We ran r²SCAN on the Si_Al–Hf_Al complex in wurtzite AlN in P63mc (lowest-energy structure taken separately for each charge) (remark: its two charges lie on unlike sites or axes; not checked against measurements) and found that its acceptor level (-1/0) above E_v is 4.32 eV, its pressure coefficient of ε(0/-1) − E_V is 26 meV/GPa and its pressure coefficient of the (0/-1) transition level relative to the conduction band, as depth below the CBM is 16 meV/GPa.
We ran r²SCAN on an O atom (bonded to 2 Ga and 1 Zn; 2.91 Å from the defect) at an O vacancy (charge 0; the missing O was bonded to 3 Ga; nearest metals Ga at 1.6 Å, Ga at 1.7 Å, Zn at 3.4 Å, Zn at 3.4 Å and Ga at 3.5 Å) in amorphous Ga-Zn oxide (Ga:Zn = 2:1) (remark: not checked against measurements; a learned potential made the glass; includes a lasting rearrangement of the glass; with the core hole its sign may differ) and found that its initial-state ΔBE(O 1s) vs. the O mean in the defect-free film is 0.00 eV and its initial-state ΔBE(O 1s) vs. the same atom without the defect is -0.05 eV.
We ran RPBE on r²SCAN+rVV10 geometries on a shorted capacitor of polar (Pca21) Hf0.5Zr0.5O2 (001) between Mo(110) electrodes (8 cation planes thick, ordered alloy, bcc Mo strained to fit the film, abrupt single-domain model, polarization counted from cubic fluorite, polarized from bottom to top, with one added O atom between cation planes 4 and 5 from the bottom, one per 79 Å², neutral cell) (remark: not checked against measurements) and found that its E_f of the added O vs. O2 at 0 K (uncorrected) is 1.85 eV.
We ran harmonic transition-state theory on RPBE//rev-vdW-DF2 on CH3OH* dissociating into CH2OH* and H* on Mo (110) precovered with 1.1 methylbenzene per square nanometre (1.75 nm² surface supercell) (remark: any barrier to entering the layer is left out) and found that its log10(reaction probability per collision from the gas) at 300 °C, site blocking by the layer ignored is -10.2.
When the reaction Ga(SCH3)3* → Ga vacancy + Ga(SCH3)3(g) at a top Ga atom (originally bonded to 5 F) on fivefold site of GaF3(01-12) (surface unit cell of 2.01 nm²) is calculated with HSE06-D3(BJ)//r²SCAN+rVV10 (remark: not checked against measurements; a state may be metastable), the desorption energy of the volatile etch product is 3.53 eV.
When N on O's site next to a vacancy of Mg in MgO in Fm-3m (charge 0, spin 1/2, about Cs symmetry, nucleus: N with 1 O at 1.42 Å and 3 Mg at 2.10 to 2.21 Å, part of the defect and with the most spin) is calculated with r²SCAN on HSE06 geometries (remark: this charge is never the stable one), the quadrupolar coupling constant C_Q for nitrogen-14 is -8.20 MHz and the atomic spin population (Voronoi partitioning) is 0.686 electrons.
We ran HISS on vanadium (V, which isn't a vacancy) on B's site in cubic BAs in F-43m (net spin 2 μB at charge 0 and 3 μB at charge -1, in a metastable form at charge -1) (remark: such values missed their lab check) and found that its full width at half maximum of the emission band at 0 K for electron capture at charge 0 is 0.12 eV and its luminescence band width at 0 K for capture of a hole by the defect with charge -1 is 0.14 eV.
We ran r²SCAN on a Zn atom (bonded to 4 O; 3.53 Å from the defect) at an O vacancy (charge 0; the missing O was bonded to 1 Ga and 3 Zn; nearest metals Ga at 1.6 Å, Zn at 1.7 Å, Zn at 2.6 Å, Zn at 2.8 Å and Ga at 3.2 Å) in amorphous Ga-Zn-O with Ga:Zn = 1:5 (remark: such values missed their lab check; a learned potential made the glass) and found that its zinc-67 quadrupolar coupling C_Q is 23.5 MHz and its EFG asymmetry parameter η is 0.88.
We ran r²SCAN on a Zn atom (bonded to 4 O; 3.68 Å from the defect) at interstitial H (charge -1; as H on metal; nearest metals Zn at 1.7 Å, Ga at 1.7 Å, Zn at 2.5 Å, Zn at 2.9 Å and Zn at 3.1 Å) in amorphous In-Ga-Zn-O (In:Ga:Zn = 1:3:6) (remark: not checked against measurements; a learned potential made the glass; usually not the lowest form at this charge; without the cell's charged background, about 0.2 eV higher per unit of positive charge; with the core hole its sign may differ) and found that its initial-state ΔBE(Zn 1s) vs. the Zn mean in the defect-free film is -0.01 eV and its initial-state ΔBE(Zn 1s) vs. the same atom without the defect is -0.18 eV.
When an unbroken Al-Sn bond near the interface between amorphous Al2O3 and SnO(001) (0.7 Å into the SnO from interface 1, total charge 0, reaction: Al-Sn + HF → Al-F + H-Sn) is calculated with HSE06+D3(BJ) + transition-state theory with a kT/h prefactor (remark: one path at one site in one model; may include a change elsewhere in the stack; more than one step, with one saddle converged; the end differs between HSE06 and r2SCAN; not checked against measurements), the log10(k_rev/s⁻¹) with zero-point energy correction at 125 °C is -10.5 and the log10(k_rev/s⁻¹) with zero-point energy correction at 400 °C is -0.7.
When the gas-phase reaction of VOCl3 with CH3CH(CH3)OH giving VO(CH3CH(CH3)O)Cl2 and HCl is calculated with transition-state theory with Eckart tunneling on r²SCAN-D4//ωB97X-D3(BJ) (remark: the same calculation in ωB97M-V missed its lab check on rates), the log10(k_∞/cm³ molecule⁻¹ s⁻¹) at 100 °C is -17.4, the log10(k_∞/cm³ molecule⁻¹ s⁻¹) at 200 °C is -17.0, the log10(k_∞/cm³ molecule⁻¹ s⁻¹) at 300 °C is -16.7 and the log10(k_∞/cm³ molecule⁻¹ s⁻¹) at 400 °C is -16.4.
When B on Ga's site next to interstitial Li in wurtzite GaN in P63mc (charge +1, Cs symmetry, local vibrational mode: the 2nd highest of 9) is calculated with r²SCAN (remark: may lie within the host's longitudinal optical band), the harmonic wavenumber is 775 cm⁻¹, the harmonic mode frequency ω (defect Li as ⁶Li instead of ⁷Li) is 798 cm⁻¹, the harmonic LVM frequency for ¹⁰B instead of ¹¹B at the defect B site is 778 cm⁻¹ and the harmonic wavenumber after ¹⁴N → ¹⁵N isotope substitution at an N site 1.79 Å from the defect B atom is 767 cm⁻¹.